First-principles data

CCSD(T)//ωB97X-D3(BJ) predicts that the gas-phase dissociative electron attachment e⁻ + HfOF2 → HfOF⁻ + F (remark: not checked against measurements) has a thermodynamic threshold (T = 0 K) of 4.31 eV.
CCSD(T)//ωB97X-D3(BJ) gives the CF3CFCN⁻ + F dissociation channel of electron attachment to an isolated C2F5CN molecule (parent molecule: pentafluoropropionitrile) (remark: not checked against measurements) a thermodynamic threshold (T = 0 K) of 1.95 eV.
B2GP-PLYP-D3(BJ)//ωB97X-D3(BJ) predicts that electron-impact ion-pair formation from gas-phase SiH3O giving Si(O)H2⁺ and H⁻ (parent molecule: siloxy radical) (remark: not checked against measurements) has a thermodynamic threshold (T = 0 K) of 11.17 eV.
ωB97M-V//ωB97X-D3(BJ) gives the gas-phase dissociative electron attachment e⁻ + acac → CH3C(O)CHCO⁻ + CH3 (parent molecule: the neutral radical of the acetylacetonato ligand) (remark: not checked against measurements) a thermodynamic threshold (T = 0 K) of 0.54 eV.
CCSD(T)//ωB97X-D3(BJ) predicts that the gas-phase dissociative ionization e⁻ + MeCH=NH → CH2CHNH⁺ (rearranged) + H + 2 e⁻ (parent molecule: ethanimine) has a thermodynamic threshold (T = 0 K) of 12.09 eV.
r2SCAN-D4//ωB97X-D3(BJ) predicts that the reaction GeHBr3(g) + e⁻ → GeBr3(g) + H⁻(g) (remark: not checked against measurements) has a thermodynamic threshold (T = 0 K) of 2.30 eV.
PBE0-D3(BJ)//ωB97X-D3(BJ) gives gas-phase dissociative attachment (e + AlCl2(NC4H8) → NC4H8 + AlCl2⁻) (ligand: pyrrolidino) (remark: not checked against measurements) a thermodynamic threshold (T = 0 K) of 1.50 eV.
B2GP-PLYP-D3(BJ)//ωB97X-D3(BJ) gives electron-impact ion-pair formation from gas-phase MoSCl2 giving MoSCl⁺ and Cl⁻ (remark: not checked against measurements; spin-contaminated) a thermodynamic threshold (T = 0 K) of 8.92 eV.
ωB97M-V//ωB97X-D3(BJ) predicts that the gas-phase dissociative electron attachment e⁻ + NEt → CH3CHN⁻ + H (parent molecule: ethylnitrene) (remark: not checked against measurements) has a thermodynamic threshold (T = 0 K) of 0.70 eV.
PBE0-D3(BJ)//ωB97X-D3(BJ) predicts that the gas-phase dissociative electron attachment e⁻ + Rh(NH2)(chd) → Rh(chd)⁻ + NH2 (chd: 1,3-cyclohexadiene) (remark: not checked against measurements) has a thermodynamic threshold (T = 0 K) of 3.04 eV.
CCSD(T)//ωB97X-D3(BJ) predicts that the gas-phase dissociative electron attachment e⁻ + CHClI → CHI⁻ + Cl (remark: not checked against measurements) has a thermodynamic threshold (T = 0 K) of 1.92 eV.
r2SCAN-D4//ωB97X-D3(BJ) predicts that the gas-phase EI fragmentation pathway PtBr2(CO)2 + e⁻ → [PtBr2(CO)]⁺ + CO + 2e⁻ (remark: not checked against measurements) has a thermodynamic threshold (T = 0 K) of 11.02 eV.
PBE0-D3(BJ)//ωB97X-D3(BJ) gives electron-impact ion-pair formation from gas-phase ZrF4(C2H4) giving ZrF3(C2H4)⁺ and F⁻ (remark: not checked against measurements) a thermodynamic threshold (T = 0 K) of 9.71 eV.
ωB97M-V//ωB97X-D3(BJ) gives the gas-phase dissociative ionization e⁻ + PEt → P⁺ + C2H5 + 2 e⁻ (remark: not checked against measurements) a thermodynamic threshold (T = 0 K) of 12.89 eV.
ωB97M-V//ωB97X-D3(BJ) gives the gas-phase dissociative electron attachment e⁻ + Sn(vinyl) → Sn⁻ + C2H3 (remark: not checked against measurements) a thermodynamic threshold (T = 0 K) of 1.54 eV.
r2SCAN-D4//ωB97X-D3(BJ) predicts that the gas-phase dissociative ionization e⁻ + TiCl(NMe2)2 → TiCl(NMe2) + NMe2⁺ + 2 e⁻ (remark: not checked against measurements; a ground state's spin is unsure; the ion is taken intact, though it has a lower isomer) has a thermodynamic threshold (T = 0 K) of 12.05 eV.
ωB97M-V//ωB97X-D3(BJ) predicts that the gas-phase dissociative ionization e⁻ + Si(iBu)Cl2 → SiCl2⁺ + iBu + 2 e⁻ (remark: not checked against measurements) has a thermodynamic threshold (T = 0 K) of 11.44 eV.
ωB97M-V//ωB97X-D3(BJ) predicts that the gas-phase dissociative electron attachment e⁻ + Zr(OMe)4(OH2) → Zr(OMe)4⁻ + H2O (remark: not checked against measurements) has a thermodynamic threshold (T = 0 K) of 0.93 eV.
ωB97M-V//ωB97X-D3(BJ) gives the gas-phase dissociative ionization e⁻ + StBu → (CH3)2CS + CH3⁺ + 2 e⁻ (parent molecule: tert-butanethiyl radical) (remark: not checked against measurements) a thermodynamic threshold (T = 0 K) of 11.09 eV.
B2GP-PLYP-D3(BJ)//ωB97X-D3(BJ) gives the gas-phase dissociative electron attachment e⁻ + MoOCl4 → MoCl4⁻ + O (remark: not checked against measurements) a thermodynamic threshold (T = 0 K) of 2.40 eV.
B2GP-PLYP-D3(BJ)//ωB97X-D3(BJ) gives the gas-phase dissociative electron attachment e⁻ + ZnMe(NSi2H6) → ZnMe + NSi2H6⁻ (remark: not checked against measurements) a thermodynamic threshold (T = 0 K) of 1.22 eV.
ωB97M-V//ωB97X-D3(BJ) gives the reaction GeFCl2(g) + e⁻ → GeCl2(g) + F⁻(g) (remark: not checked against measurements) a thermodynamic threshold (T = 0 K) of -0.23 eV.
r2SCAN-D4//ωB97X-D3(BJ) gives the gas-phase dissociative electron attachment e⁻ + Zn(NiPr2) → Zn + NiPr2⁻ (remark: not checked against measurements) a thermodynamic threshold (T = 0 K) of -0.10 eV.
B2GP-PLYP-D3(BJ)//ωB97X-D3(BJ) gives the gas-phase ion-pair formation e⁻ + AlCl2(NEt2) → AlCl2⁻ + NEt2⁺ (rearranged) + e⁻ (remark: not checked against measurements) a thermodynamic threshold (T = 0 K) of 6.81 eV.
B2GP-PLYP-D3(BJ)//ωB97X-D3(BJ) gives the dipolar dissociation (DD) channel e⁻ + Si(NCO)3 → [NCO]⁻ + [Si(NCO)2]⁺ + e⁻ (gas phase) (remark: not checked against measurements) a thermodynamic threshold (T = 0 K) of 8.85 eV.
CCSD(T)//ωB97X-D3(BJ) predicts that the gas-phase ion-pair formation e⁻ + BiPh → Bi⁺ + Ph⁻ + e⁻ (remark: not checked against measurements; an atom's spin-orbit lowering may be too small) has a thermodynamic threshold (T = 0 K) of 8.36 eV.
CCSD(T)//ωB97X-D3(BJ) predicts that the gas-phase ion-pair formation e⁻ + TaMe3 → TaMe2⁺ + CH3⁻ + e⁻ (remark: not checked against measurements; a ground state's spin is unsure) has a thermodynamic threshold (T = 0 K) of 9.72 eV.
PBE0-D3(BJ)//ωB97X-D3(BJ) gives the gas-phase dissociative ionization e⁻ + Ta(NtBu)(NEtMe)2 → Ta(NtBu)(NEtMe) + NEtMe⁺ (rearranged) + 2 e⁻ (remark: not checked against measurements) a thermodynamic threshold (T = 0 K) of 9.19 eV.
B2GP-PLYP-D3(BJ)//ωB97X-D3(BJ) predicts that the gas-phase dissociative ionization e⁻ + In(NEtMe)3 → In(NEtMe)2⁺ + NEtMe + 2 e⁻ (remark: not checked against measurements) has a thermodynamic threshold (T = 0 K) of 8.34 eV.
ωB97M-V//ωB97X-D3(BJ) predicts that the gas-phase dissociative electron attachment e⁻ + CH3CHFCH3 → iPr⁻ + F (parent molecule: 2-fluoropropane) (remark: not checked against measurements) has a thermodynamic threshold (T = 0 K) of 5.21 eV.
CCSD(T)//ωB97X-D3(BJ) gives the reaction MoCl2(g) + e⁻ → MoCl(g) + Cl⁻(g) (remark: not checked against measurements) a thermodynamic threshold (T = 0 K) of 0.39 eV.
PBE0-D3(BJ)//ωB97X-D3(BJ) predicts that the reaction LaI2(g) + e⁻ → LaI(g) + I⁻(g) (remark: not checked against measurements; a ground state's spin is unsure) has a thermodynamic threshold (T = 0 K) of 0.85 eV.